First-principles data

| Crystal | Symmetry | System | Functional | Result |
|---|---|---|---|---|
| trigonal ordered Ga<sub>2</sub>SiAsTe<sub>0.5</sub>Se<sub>1.5</sub> | No. 156 | - | vdW-DF3-opt2 | computed E<sub>g</sub> 0.4 eV |
| CaV2O6 | C2/m | (001) surface | DFT (r2SCAN) | ionization potential (IP) 8.9 eV |
| Zr4TaN7 | C2/m | - | hybrid DFT (HSE06) | computed E<sub>g</sub> 0.6 eV |
| CsRb5BaSi8O20 | Pm | - | hybrid DFT (HSE06) | computed E<sub>g</sub> 5.9 eV |